Crystal & Symmetry & Method & Atomic volume [A^3/atom] \\
\hline
SnGaCa & P6₃/mmc & PBEsol & 24.8 \\